Simulation summary

With r²SCAN+rVV10, we obtain for one H2 molecule in non-crystalline MgAl₂O₄ (at one cell's bottleneck, in a ring of 2 Al, 2 Mg and 4 O atoms, centred 1.86 Å from the nearest atom of the undisturbed glass, closest contact H to O 1.84 Å) (remark: a learned potential made the glass) a jump distance of 3.9 Å, a largest net atomic displacement in the glass network on barrier crossing of 0.2 Å, a barrier height of that single hop above the higher of its two minima, at coarser numerical settings of 0.81 eV and a hopping barrier for that one jump from its deeper minimum, using coarser settings of 1.59 eV.
With DFT-PBEsol, we obtain for the band of the N-H stretch of weakly hydrogen-bonded NH bonded to two Si (3 modes per cell) at the reacting site before the step N-H* + HfBr4 → N-HfBr3* + HBr on β-Si₃N₄(0001) with 6.0 NH₂/nm² and 6.0 NH/nm² (cell area 1.5 nm²) (remark: such values missed their lab check in r2SCAN+rVV10) a mean harmonic wavenumber weighted by IR intensity of 3161 1/cm.
With DFT-r2SCAN, we obtain for an O atom (bonded to 2 In and 2 Zn; 2.39 Å from the defect) at interstitial H (charge -1; as a hydroxyl; nearest metals In at 2.5 Å, In at 2.5 Å, Zn at 2.5 Å, In at 2.6 Å and In at 2.7 Å) in amorphous indium gallium zinc oxide with an atomic ratio of In:Ga:Zn = 5:1:3 (remark: such values missed their lab check; a learned potential made the glass; it may ionize in a larger cell; metals trap two of the electrons, and in HSE06 such forms are almost never as stable as charge +1; includes a lasting rearrangement of the glass) a ¹⁷O quadrupolar coupling constant C_Q of -2.61 MHz and a ηQ of 0.48.
With r²SCAN+rVV10, we obtain for an unsupported 6-cation-layer HfO₂ (100) slab cleaved from the antipolar Pbca phase (hkl for a 10.0 × 5.2 × 5.0 Å cell, ε_biax = -3%, bare) (remark: not checked against measurements; it may have no barrier to the lower form; only metastable) a magnitude of the in-plane relative cation–anion displacement in the middle of the slab of 0.214 Å and a mid-film cation–anion polar displacement (out-of-plane magnitude) of 0.005 Å.
With DD-PBE0 on r²SCAN geometries, we obtain for an additional germanium atom in the amorphous ZrO₂ matrix (q = 0, average of the lowest-energy sites of the cells) (remark: not checked against measurements; a learned potential made the glass; charge or spin leaves the guest in some cells) a dissolution energy with respect to a free Ge atom of -1.20 eV.
Calculations on CH₃NH₂(ads) → CH₂NH₂(ads) + H(ads) on the Pt(111) surface with r²SCAN+rVV10//rev-vdW-DF2 (remark: not checked against measurements) yield a ΔEr (each adsorbed species calculated separately) of -0.21 eV.
Calculations on Ta diffusion along the Σ13 (31-40)[0001] symmetric tilt grain boundary in hcp Ru with DFT-r2SCAN (remark: this method missed its lab check; may depend on the cell's width) yield an Em of the Ta interstitial/interstitialcy along [0001] of 1.54 eV and an Em of the Ta interstitial/interstitialcy along [57̄20] of 1.97 eV.
With LAK on r²SCAN geometries, we obtain for an O atom (bonded to 2 In, 1 Ga and 1 Zn; to 1 In and 2 Ga without the defect; 2.39 Å from the defect) at an O vacancy with one H 2.3 Å away (charge -1; as H on metal; the missing O was bonded to 1 In and 2 Ga; the metals nearest to the vacant site are Ga at 1.5 Å, Zn at 1.6 Å, Zn at 2.3 Å, Ga at 2.5 Å and Ga at 3.0 Å) in amorphous InGaZnO₄ (a-InGaZnO₄) (remark: such values missed their lab check; a learned potential made the glass; metals trap two of the electrons, and in HSE06 such forms are almost never as stable as charge +1) a ¹⁷O quadrupolar coupling constant C_Q of -3.41 MHz.
With HSE06 on r²SCAN geometries, we obtain for an O atom (bonded to 4 Ga; 2.85 Å from the defect) at an O vacancy holding one H (charge -1; as H on metal; the missing O was bonded to 1 In and 2 Ga; nearest metals Ga at 1.6 Å, In at 1.7 Å, Ga at 2.1 Å, Ga at 3.2 Å and Ga at 3.8 Å) in amorphous In-Ga oxide (In:Ga = 1:2) (remark: such values missed their lab check; a learned potential made the glass; metals trap two of the electrons, and in HSE06 such forms are almost never as stable as charge +1) a ¹⁷O quadrupolar coupling constant C_Q of -2.74 MHz.
With r²SCAN with semicore states, we obtain for an O atom (bonded to 3 Ga at 1.83 to 1.95 Å) (the 2nd highest in coupling of 3 such) in indium gallium oxide (amorphous, 1 In per 5 Ga) (defect-free quenched configuration #7) (remark: such values missed their lab check; a learned potential made the glass) a ¹⁷O quadrupolar coupling constant C_Q of 5.64 MHz.
Calculations on H_i in a-Ga-Zn-O (Ga:Zn = 1:5) (structure 1, 150 atoms per cell, EF = EC, μ = ½E(H₂)) with DFT-r2SCAN (remark: a learned potential made the glass; the activation energy is too high, to judge by measurements) yield an E_f + Em (lowest formation energy, long-range migration barrier), q = +1 of 0.22 eV.
Calculations on the decomposition of *CH₃OH to *CH₃ and *OH on PF₃-modified Mo(110) (PF₃ coverage 3.6 nm⁻²) (surface cell area 1.12 nm²) with rev-vdW-DF2 (remark: this method missed its lab check on clean surfaces' barriers; any barrier to entering the layer is left out) yield a TS energy vs. gas-phase reactant of -0.07 eV.
With r²SCAN+rVV10, we obtain for acetylacetone (enol) adsorbed on GaAs(110), with one OH on each top Ga and one H on each top As (coverage 0.74 per nm², intact) (remark: the surface is metastable, as it has a lower form) a minimum H-bond length, surface O-H···O (H···acceptor distance) of 1.89 Å, a largest O-H bond length change, adsorbed minus free molecule of -0.011 Å and a largest C-O bond length change, adsorbed minus free molecule of 0.011 Å.
Calculations on an O atom (bonded to 2 In and 1 Zn at 1.96 to 2.12 Å) in indium zinc oxide (amorphous, 5 In per 1 Zn) (defect-free quenched configuration #7) with r²SCAN with semicore states (remark: such values missed their lab check; a learned potential made the glass) yield a ¹⁷O quadrupolar coupling constant C_Q of 2.76 MHz.
Calculations on the reaction Al(CH3COO)* + F* + CH3COOH(g) → Al(CH3COO)2* + HF(g) at a top Al atom (originally bonded to 5 F) on α-AlF₃(011̄2) at the pentacoordinated surface site (1.92 nm² surface cell) with ωB97M-V//r²SCAN+rVV10 (remark: not checked against measurements; a state may be metastable) yield a reaction energy of the ligand's uptake of 0.00 eV.
Calculations on C replacing Al in sapphire (Al₂O₃) (total magnetic moment 1 μB for q = +2 and 0 μB for q = +1) with DD-r²SCAN yield a (2+/+) level relative to the valence band maximum of 1.69 eV and a (2+/+) level's depth below the conduction band minimum of 8.46 eV.
Calculations on an O atom (in C5MoO5; bonded to C; O-C 1.14 Å) of reacted Mo(CO)6 (split into C5MoO5 (on Pd) and CO (on Pd)) on clean Pd(111) surface (θ = 0.95 nm⁻²) with RPBE ΔSCF on r²SCAN+rVV10 geometries (remark: its lab check passed, but had no case like this; other products may be lower; a charge-transfer final state, so the main line may lie higher) yield an O 1s core-level binding energy relative to EF (calibrated against one experimental peak) of 532.14 eV.
Calculations on Hf₀.₂₅Zr₀.₇₅O₂ (polar orthorhombic Pca2₁) doped with La on 12.5% of the cation sublattice and charge-balanced by vacancies on 3.12% of O sites (σ = 0, single SQS configuration, Zr₂₁Hf₇La₄O₆₂) with DFT (LDA) (remark: the polar phase is strongly distorted) yield an average low-frequency dielectric constant at constant strain of 29.6, a static dielectric constant for E ∥ a (long axis), clamped cell of 24.2, a constant-strain static dielectric constant, b-axis component of 29.8 and an ε33^S (static, polar axis c) of 34.8.
With rev-vdW-DF2, we obtain for solid Hf2(C8H14NO2)2(OiPr)6 (C8H14NO2 has SMILES COCCN=C(C)C=C(C)[O-]) (molecular solid, space group P1̄, 1 formula unit in the primitive cell, assumed isostructural with the zirconium analog) a volumetric mass density of 1.673 g/cm³ and a wavenumber of the softest optical mode at Γ of 34 1/cm.
With LAK on r²SCAN geometries, we obtain for an O atom (bonded to 1 In and 2 Ga; 2.71 Å from the defect) at an O vacancy holding one H (charge -1; as H on metal; the missing O was bonded to 1 In and 2 Ga; nearest metals Ga at 1.7 Å, Ga at 1.9 Å, In at 1.9 Å, In at 3.2 Å and In at 3.3 Å) in amorphous In-Ga oxide (In:Ga = 2:1) (remark: such values missed their lab check; a learned potential made the glass; it may ionize in a larger cell; metals trap two of the electrons, and in HSE06 such forms are almost never as stable as charge +1) a ¹⁷O quadrupolar coupling constant C_Q of 5.24 MHz.
Calculations on the etch step (*Ge)2(*GeH)Ge• + Br2(g) → (*Ge)2(*GeH)GeBr + Br(g) (the dangling bond taking Br from Br2) on (100) germanium with a 2×1 dimer reconstruction and every dimer atom singly H-terminated (1.28 nm² surface cell) with r²SCAN+rVV10 (remark: not checked against measurements; other bonds change too; without the halogen atom's spin-orbit coupling) yield a reaction energy ΔEr (free reactants → free products) of -1.11 eV and a reaction energy before product desorption (relative to isolated reactants) of -2.33 eV.
Calculations on an O atom (bonded to 5 Zn; to 4 Zn without the defect; 3.17 Å from the defect) at interstitial H (charge -1; as H on metal; nearest metals Zn at 1.6 Å, Zn at 2.4 Å, Zn at 2.4 Å, Zn at 2.7 Å and Zn at 3.2 Å) in indium zinc oxide (amorphous, 1 In per 3 Zn) with DFT-r2SCAN (remark: such values missed their lab check; a learned potential made the glass; usually not the lowest form at this charge; includes a lasting rearrangement of the glass) yield a ¹⁷O quadrupolar coupling constant C_Q of 2.63 MHz and a ηQ of 0.78.
With DD-r²SCAN, we obtain for Re replacing Sn in rutile SnO₂ in P4₂/mnm, #136 (total magnetic moment 1 μB for q = +2 and 2 μB for q = +1) (remark: such values missed their lab check) a ΔE_rel at q = +2, initial geometry q = +1 of 0.92 eV, an electron–phonon coupling strength (Huang–Rhys factor) in charge state +2, from the geometry of charge state +1 of 16, an effective phonon energy ħΩ in charge state +2, along the +2/+1 configuration coordinate of 51 meV, a ΔE_rel at q = +1, initial geometry q = +2 of 0.88 eV, an electron–phonon coupling strength (Huang–Rhys factor) in charge state +1, from the geometry of charge state +2 of 16 and an effective phonon energy ħΩ in charge state +1, along the +2/+1 configuration coordinate of 50 meV.
With optB88-vdW//rev-vdW-DF2, we obtain for NO on Ir(100) (remark: the same calculation in rev-vdW-DF2 missed its lab check on binding energies) a harmonic-oscillator adsorption free energy at 10 Pa, 200 °C of -1.31 eV, a harmonic-oscillator adsorption free energy at 10 Pa, 300 °C of -1.06 eV and a harmonic-oscillator adsorption free energy at 10 Pa, 400 °C of -0.82 eV.